Task: estimate the r2SCAN meta-GGA result for HgLi₂OBr₂ [Cmc2₁].
Answer: electronic permittivity 3.51

Task: estimate the r²SCAN+rVV10 result for VO₃H₂ [Amm2].
Answer: density 3.37 g/cm³, energy above competing phases 7 meV/atom and cohesive energy 4.89 eV/atom
Experimentally, VO3H2 (duttonite, C2/c) has a density of 3.24 g/cm³ (calculated from X-ray cell).

Q: What does r2SCAN meta-GGA give for MoTaCsO₆ [Ima2]?
A: The electronic permittivity is 4.64, the lowest optical vibration at Γ is -16 cm⁻¹ and the highest vibration at Γ, with the longitudinal shift is 958 cm⁻¹.

Q: What does r2SCAN meta-GGA give for NiSrK₃Ge [P4/nmm]?
A: The density is 2.00 g/cm³, the energy above competing phases is 54 meV/atom, the cohesive energy is 2.37 eV/atom and the states at Fermi level is 0.65 per eV per atom.

Task: estimate the DFT (PBEsol) result for Sn₄PbBa [P6/mmm] (wavelength: 800, thickness: 10).
Answer: least plasma energy over polarisations 4.02 eV, ratio of the second-greatest to the greatest of the three principal plasma energies 1, reflectance at 800 nm 71 %, plasmonic quality −ε1/ε2 at 800 nm 0.61, lightness L* 88 and redness a* -1

Task: estimate the r²SCAN+rVV10 result for Zn₂NaRbP₂ [Pmma].
Answer: static dielectric constant 15

Q: What does r2SCAN meta-GGA give for GaHg₂LiS₄ [I4̄2m]?
A: The electron effective mass is 0.19 m_e.

Q: What does r²SCAN+rVV10 give for SnInTlTe₄ [I222]?
A: The volume is 37 Å³/atom.

Q: What does r2SCAN meta-GGA give for TcLi₄O₅ [I4/m]?
A: The volume is 8 Å³/atom.

Q: What does HSE06 with spin-orbit coupling give for Cu₃KS₂ [C2/m]?
A: The excess of the least direct gap over the band gap by HSE06 with spin-orbit coupling is 0.12 eV and the narrowing of HSE06's band gap by spin-orbit coupling is 0.00 eV.

Task: estimate the r²SCAN+rVV10, for the best-conducting or the mean polarisation result for NbHfBa₂O₆ [P4/mmm].
Answer: energy of the lowest plasmon for the best-conducting or the mean polarisation 1.53 eV

Task: estimate the r2SCAN meta-GGA result for LiAsTe₂ [R3̄m].
Answer: density-of-states mass of the electrons 0.93 mₑ, electron mass in the lightest direction 0.17 mₑ, electron mass in the heaviest direction 0.46 mₑ, electrons' distance to the next band at their edge 1.01 eV, density-of-states mass of the holes 1.86 mₑ and hole mass in the lightest direction 0.27 mₑ